First-principles data

a-SiCN:H with 39 at.% H (modeled as Si₃₆N₂₂C₂₈H₅₄), reaction Si-C + HBr → Si-Br + H-C of one molecule with one Si-C bond, for one representative 1.87 Å Si–C bond, attacked Si coordinated by 1 N and 3 C, leaving C by 2 H and 2 Si, at 105°, 113° and 117° to the breaking bond / r2SCAN on r2SCAN+rVV10 geometries (remark: barely checked against measurements; the glass is a bond-switching model; other bonds change too; probably about 0.2 eV too low, to judge by coupled cluster on molecules; the highest of 2 saddles) / transition-state energy (relative to the free gas and the empty glass) 2.26 eV / activation barrier (from the molecule's lowest state beside the bond) 2.44 eV
amorphous SiO₂ surface with OH at an areal density of 4.1 nm⁻², C atom (bonded to 3 H and O; one of 4 alike) of intact adsorbed Ti(OMe)4, 0.69 nm⁻² coverage / r2SCAN ΔSCF on r2SCAN+rVV10 geometries (remark: its lab check passed, but had no case like this; one small patch, and a learned potential made the glass; the surface is metastable, as it has a lower form) / core-level C 1s binding energy (from the vacuum level of the adsorbate-free surface, calibrated to one measured line) 292.11 eV
reaction Ni(CH2CHCH2)(Cp)* → Ni(CH2CHCH)(Cp)* + H* on Al/Ni-terminated NiAl(110) / harmonic transition-state theory on RPBE//rev-vdW-DF2 (remark: the reactant is unbound in this method, so this means little) / log10 of the forward rate constant in s⁻¹ (200 °C) -0.9 / log10 of the forward rate constant in s⁻¹ (300 °C) 1.3 / log10 of the forward rate constant in s⁻¹ (400 °C) 2.9
hydroxylated α-Al₂O₃(0001) (15.3 bridging OH/nm²), O atom (in C13H17HfO; bonded to C and Hf; accepting an H bond from O) of the adsorbed product of the step O-H* + Hf(MeCp)2Me(OMe) → O-Hf(MeCp)2(OMe)* + CH4, 0.73 nm⁻² coverage / HSE06 ΔSCF on r2SCAN+rVV10 geometries (remark: its lab check passed, but had no case like this; the product may have lower forms) / core-level O 1s binding energy (from the vacuum level of the adsorbate-free surface, calibrated to one measured line) 535.23 eV / core-level O 1s binding-energy shift (relative to the substrate's own line) 1.08 eV
free pair of neutral sulfur and tantalum atoms, lowest state found, E(AB) − E(A) − E(B) / scalar-relativistic r2SCAN (remark: not checked against measurements; lacks spin-orbit coupling, which matters here) / interaction energy (0.9 Å apart) 197.2 eV / interaction energy (1 Å apart) 123.4 eV / interaction energy (1.1 Å apart) 78.06 eV / interaction energy (1.2 Å apart) 49.40 eV / interaction energy (1.3 Å apart) 30.64 eV / interaction energy (1.4 Å apart) 17.37 eV
free pair of neutral scandium and arsenic atoms, lowest state identified, atoms colliding head-on, vs. initial relative kinetic energy / scalar-relativistic CCSD(T) (remark: not checked against measurements) / distance of closest approach (at 3000 eV) 0.3682 Å
N_O defect in a-In-Ga-O (In/Ga = 3/1), in place of an O atom that was bonded to Ga at 1.81 and 1.99 Å and In at 2.10 Å, Fermi level at the bottom of the conduction band, with 1/2 N₂ and 1/2 O₂ as references / HISS (remark: a learned potential made the glass; not checked against measurements, and a related check on crystals missed; one site in one model; includes a lasting rearrangement of the glass) / formation energy (charge -1) 3.77 eV
bare Cu(111) surface, reaction Hf(NMe2)4 → C8H23HfN4* + H* (by C-H scission; Hf(NMe2)4 = tetrakis(dimethylamido)hafnium) at a full inhibitor layer of 1-octanethiol (bound by OctSH → C8H17S* + ½ H2; 6.1 per nm²), less one molecule per cell,, 10 Pa gas pressure, 1.48 nm² cell / transition-state theory on rev-vdW-DF2//r2SCAN+rVV10 (remark: not checked against measurements; from a constrained structure, not a true saddle; the final products' energy is unknown; with estimated vibrations) / log10 of the net rate per site in s⁻¹, ignoring competing reactions (150 °C) -60.0 / log10 of the net rate per site in s⁻¹, ignoring competing reactions (250 °C) -49.6 / log10 of the net rate per site in s⁻¹, ignoring competing reactions (350 °C) -42.5